First-principles data

* RuAl (space group Pm-3m), under a constant hydrostatic pressure of 4 GPa, in tension along [111], other stresses relaxed, stress and strain counted from the hydrostatic state: r²SCAN (remark: run without spin, though a magnetic state lies lower at the highest stress; past the first instability in r2SCAN) H(ε = 15%) − H(ε = 0) in tension 197.0 meV per atom, H(ε = 17.5%) − H(ε = 0) in tension 246.4 meV per atom, H(ε = 20%) − H(ε = 0) in tension 295.5 meV per atom, H(ε = 22.5%) − H(ε = 0) in tension 343.5 meV per atom, H(ε = 25%) − H(ε = 0) in tension 391.0 meV per atom, H(ε = 27.5%) − H(ε = 0) in tension 438.0 meV per atom
* aluminum (space group Fm-3m), relaxed [111] tensile loading at a fixed hydrostatic pressure of −2 GPa, stress and strain measured from equilibrium at that pressure: r²SCAN (remark: past the first instability in r2SCAN) H(ε = 17.5%) − H(ε = 0) in tension 109.2 meV per atom, H(ε = 20%) − H(ε = 0) in tension 133.9 meV per atom, H(ε = 22.5%) − H(ε = 0) in tension 158.8 meV per atom, H(ε = 25%) − H(ε = 0) in tension 183.5 meV per atom, H(ε = 27.5%) − H(ε = 0) in tension 207.8 meV per atom
* iridium (space group Fm-3m), relaxed [100] tensile loading at a fixed hydrostatic pressure of 4 GPa, with the pressurized crystal as the stress and strain reference: r²SCAN (remark: past the first instability in r2SCAN) H(ε = 27.5%) − H(ε = 0) in tension 917.5 meV per atom, H(ε = 30%) − H(ε = 0) in tension 1022.3 meV per atom, H(ε = 32.5%) − H(ε = 0) in tension 1124.2 meV per atom
* Mo (space group Im-3m), under a constant hydrostatic pressure of 8 GPa, in tension along [100], other stresses relaxed, stress and strain counted from the hydrostatic state: r²SCAN H(ε = 15%) − H(ε = 0) in tension 312.8 meV per atom
* silicon (space group Fd-3m), (111)[11-2] shear at a constant hydrostatic pressure of 8 GPa, other stress components relaxed, stress and strain relative to the hydrostatic state: r²SCAN strain enthalpy at 1.4% shear strain 0.7 meV per atom, strain enthalpy at 3.5% shear strain 4.3 meV per atom, strain enthalpy at 7% shear strain 16.5 meV per atom, strain enthalpy at 10.5% shear strain 35.5 meV per atom, strain enthalpy at 14% shear strain 59.6 meV per atom, strain enthalpy at 17.5% shear strain 87.2 meV per atom
* CoSi2 (space group Fm-3m), fluorite-type structure, under a constant hydrostatic pressure of 4 GPa, in tension along [100], other stresses relaxed, stress and strain counted from the hydrostatic state: r²SCAN (remark: run without spin, though a magnetic state lies lower at the highest stress; past the first instability in r2SCAN) H(ε = 30%) − H(ε = 0) in tension 336.6 meV per atom, H(ε = 32.5%) − H(ε = 0) in tension 391.5 meV per atom, H(ε = 35%) − H(ε = 0) in tension 449.9 meV per atom, H(ε = 37.5%) − H(ε = 0) in tension 511.3 meV per atom, H(ε = 40%) − H(ε = 0) in tension 575.4 meV per atom, H(ε = 42.5%) − H(ε = 0) in tension 641.6 meV per atom
* molybdenum disilicide (space group I4/mmm), C11b crystal stretched along [001] under a constant background P = −2 GPa, stress and strain given as increments from the hydrostatic state, all other stress increments relaxed to zero: r²SCAN (remark: past the first instability in r2SCAN) H(ε = 10%) − H(ε = 0) in tension 151.5 meV per atom, H(ε = 12.5%) − H(ε = 0) in tension 217.4 meV per atom, H(ε = 15%) − H(ε = 0) in tension 287.6 meV per atom, H(ε = 17.5%) − H(ε = 0) in tension 359.8 meV per atom, H(ε = 20%) − H(ε = 0) in tension 431.7 meV per atom, H(ε = 22.5%) − H(ε = 0) in tension 501.0 meV per atom